Calculated properties

formula  symmetry  system  theory  result
BiNb18Sb10Te31  P3m1  -  r2SCAN+rVV10  bulk modulus 101 GPa
Ni-Pd compound NiPd4  I4/mmm  -  DFT-r2SCAN  density 11.36 g/cm³; energy above competing phases 2 meV/atom; cohesive energy 4.23 eV/atom; states at Fermi level 0.95 per eV per atom
Mg4SbTe2I  I-42m  -  r2SCAN+rVV10  calculated band gap 2.25 eV
lead bismuth telluride (Pb13Bi10Te15)  R3m  (0001)-oriented surface  r2SCAN+rVV10  surface energy 0.26 J/m2